According to one-shot HSE06 on r2SCAN+rVV10 orbitals and geometries, a free-standing (100) film of 6 cation layers cut from polar orthorhombic (Pca21) HfO2 (polar axis c, 1×2 cell, bare, doped with 1 La for Hf and 1 interstitial H per 51 Å² cell, dopants in the second cation layer) (remark: the same calculation in r2SCAN+rVV10 missed its lab check; includes a lasting rearrangement of the host; includes a move of the H to the surface; the doped film is only metastable with the dopants in the middle) has a segregation energy E$_{seg}$ relative to the centre of the film (negative if favourable) of -0.263 eV per La.
According to r2SCAN+rVV10, a free-standing (101) film of 6 cation layers cut from tetragonal (P42/nmc) ZrO2 (indexed on a 3.6 × 3.6 × 5.2 Å cell, bare, doped with 2 La for Zr and 1 O vacancy per 45 Å² cell, dopants in the outermost cation layer) (remark: this method missed its lab check; the doped film is only metastable with the dopants in the middle) has a segregation energy E$_{seg}$ relative to the centre of the film (negative if favourable) of -1.068 eV per La.